Simulation summary

When an O atom (neighbours Zn at 1.94 Å (which has 4 O), In at 2.10 Å (6 O), In at 2.13 Å (6 O), In at 2.32 Å (6 O)) in a-InGaZnO (In:Ga:Zn = 2:1:3) (quenched sample no. 1, free of defects) is calculated with r2SCAN (remark: not checked against measurements; a learned potential made the glass), the O 1s binding energy shift in the initial-state approximation, relative to the O mean in the pristine film is -0.29 eV.

When an added F atom (bonded to 1 Si at 1.59 Å; 0.7 Å into the amorphous SiO2 from the interface at the Si face (0001) of 4H-SiC) at a Si dangling bond (backed by three C) with added F (charge 0; 0.1 Å into the 4H-SiC from the interface at the Si face (0001) of 4H-SiC) in a stack of SiO$_{2}$ on the (0001) and (000-1) surfaces of 4H-SiC is calculated with HSE06 (remark: one small model of the interface), the ground-state F partial charge from intrinsic atomic orbitals is -0.52 e.

We ran r2SCAN on HSE06 geometries on Si on Al's site in wurtzite AlN (space group P63mc) (charge 0, spin 1/2, about Cs symmetry, nucleus: Al with 4 N at 1.88 to 1.95 Å, 2.85 Å from the atom with the most spin, mean of 2 alike) (remark: this charge is never the stable one) and found that its ²⁷Al C$_{Q}$ is -2.65 MHz and its integrated spin magnetization in the atom's Voronoi volume is 0.107 electrons.

We ran HSE06 on r2SCAN geometries on an O atom (bonded to 1 In, 1 Ga and 1 Zn; 3.34 Å from the defect) at interstitial H (charge +1; as a hydroxyl; nearest metals Ga at 2.3 Å, Ga at 2.6 Å, In at 2.8 Å, In at 3.1 Å and In at 3.1 Å) in amorphous InGaZnO4 (cooled at 3 K/ps) (remark: such values missed their lab check; a learned potential made the glass) and found that its C_Q(¹⁷O) is 5.80 MHz.

We ran r2SCAN ΔSCF on r2SCAN+rVV10 geometries on a C atom (bonded to H, O and C) of intact adsorbed MeCHO on Ru(0001), with a quarter layer of O in hcp hollows (2×2) (coverage 0.99 per nm²) (remark: not checked against measurements) and found that its core-level C 1s binding-energy shift (relative to C bonded to H, O and C in gaseous MeCHO, after adding the adsorbate-free surface's work function) is -3.29 eV, its initial-state part of the C 1s shift (relative to C bonded to H, O and C in gaseous MeCHO, after adding the adsorbate-free surface's work function) is 1.75 eV and its final-state (screening) part of the C 1s shift (relative to C bonded to H, O and C in gaseous MeCHO, after adding the adsorbate-free surface's work function) is -5.04 eV.

We ran RPBE//rev-vdW-DF2 on Br atom transfer from adsorbed SiBrCl to the Si-terminated TaSi$_{2}$(10$\bar{1}$2) surface, leaving SiCl* (remark: not checked against measurements) and found that its surface reaction energy ΔE, each adsorbate in its own cell is -0.63 eV.

When the bimolecular gas-phase exchange MoCl$_{5}$ + SiH$_{2}$I$_{2}$ → MoCl$_{4}$I + SiH$_{2}$ClI is calculated with transition-state theory with Eckart tunneling on ωB97M-V//ωB97X-D3(BJ) (remark: not checked against measurements), the log10 per-collision reaction probability (HPL, 100 °C) is -15.3, the log10 per-collision reaction probability (HPL, 200 °C) is -13.5, the log10 per-collision reaction probability (HPL, 300 °C) is -12.2 and the log10 per-collision reaction probability (HPL, 400 °C) is -11.3.

When subsurface interstitial Si under the Al-terminated Al3Ta(110) surface (1.4 Si atoms/nm², most stable site 2.15 to 5 Å deep) is calculated with RPBE on rescaled rev-vdW-DF2 geometries (remark: the same calculation in rev-vdW-DF2 missed its lab check on pure metals; metastable, as a structure with a displaced host atom lies over 1 eV lower; reference state: metastable, as a structure with a displaced host atom lies lower), the E − E(Si on surface) is 2.64 eV.

When the electron-induced ion-pair dissociation of gaseous Ru(CO)$_{2}$(NH$_{3}$) into CO⁺ and Ru(CO)(NH$_{3}$)⁻ is calculated with PBE0-D3(BJ)//ωB97X-D3(BJ) (remark: not checked against measurements), the thermochemical threshold at 0 K is 15.30 eV.

When the gas-phase abstraction reaction of H atoms with Nb(CH$_{3}$)$_{3}$Cl$_{2}$ to give Nb(CH$_{3}$)$_{3}$Cl and HCl is calculated with transition-state theory with Eckart tunneling on PW6B95-D3(BJ)//ωB97X-D3(BJ) (remark: not checked against measurements), the log10 k at 100 °C (high-pressure limit, k in cm³ molecule⁻¹ s⁻¹) is -12.5, the log10 k at 200 °C (high-pressure limit, k in cm³ molecule⁻¹ s⁻¹) is -12.0, the log10 k at 300 °C (high-pressure limit, k in cm³ molecule⁻¹ s⁻¹) is -11.6 and the log10 k at 400 °C (high-pressure limit, k in cm³ molecule⁻¹ s⁻¹) is -11.4.

We ran PBEsol on Gd-doped monoclinic Hf$_{0.5}$Zr$_{0.5}$O$_{2}$ (P21/c) with Gd on 6.25% of cation sites and charge-compensating vacancies on 1.56% of O sites (polar-phase (001) in-plane lattice, ε$_{∥}$ = +3%, this phase in its lowest-energy epitaxial orientation, single quasirandom Hf$_{15}$Zr$_{15}$Gd$_{2}$O$_{63}$ supercell) (remark: not checked against measurements) and found that its smallest of the three pseudocubic lattice parameters is 5.125 angstrom, its intermediate axis length of the pseudocubic unit cell is 5.204 angstrom and its longest pseudocubic lattice constant is 5.417 angstrom.

We ran ωB97M(2)//PBE0-D3(BJ) on the gas-phase reaction [InEt3]2 → 2 InEt3 (remark: the dimer is a loose pair) and found that its reaction enthalpy for dissociation at 298 K is 46.7 kJ/mol.